A Ga atom (neighbours O at 1.77, 1.82, 1.85 and 1.88 Å; nearest metal Ga at 2.75 Å; 4.29 Å from the defect) at an O vacancy holding one H (charge 0; as H on metal; the missing O was bonded to 3 Ga; nearest metals Ga at 1.8 Å, Ga at 1.9 Å, Ga at 2.1 Å, Ga at 3.1 Å and Ga at 3.3 Å) in amorphous Ga2O3 was studied in r2SCAN (remark: not checked against measurements; a learned potential made the glass; this method's Ga and In couplings were 30 to 70% too small in two measured radicals; the isotropic part lacks core polarization; this form is never the stable one in HSE06), where its Fermi contact term of the ⁶⁹Ga nucleus equals 58.9 MHz, its principal hyperfine parameter Aii(⁶⁹Ga), smallest by absolute value equals 56.6 MHz, its ⁶⁹Ga hyperfine principal value (intermediate in magnitude) equals 58.0 MHz and its ⁶⁹Ga HFC tensor principal value of greatest magnitude equals 62.1 MHz.

A Ga atom (neighbours O at 1.83, 1.86, 1.87 and 2.16 Å; nearest metal Zn at 2.70 Å; 1.83 Å from the defect) at an O vacancy (charge +1; the missing O was bonded to 1 Ga and 2 Zn; nearest metals Zn at 1.8 Å, Ga at 1.8 Å, Zn at 2.3 Å, Zn at 2.6 Å and Zn at 3.2 Å) in InGaZnO4 (amorphous) was studied in LAK on r2SCAN geometries (remark: not checked against measurements; a learned potential made the glass; it may ionize in a larger cell; the isotropic part lacks core polarization; this form is never the stable one in HSE06), where its Fermi contact term of the ⁶⁹Ga nucleus equals 728 MHz, its principal hyperfine parameter Aii(⁶⁹Ga), smallest by absolute value equals 690 MHz, its ⁶⁹Ga hyperfine principal value (intermediate in magnitude) equals 692 MHz and its ⁶⁹Ga HFC tensor principal value of greatest magnitude equals 802 MHz.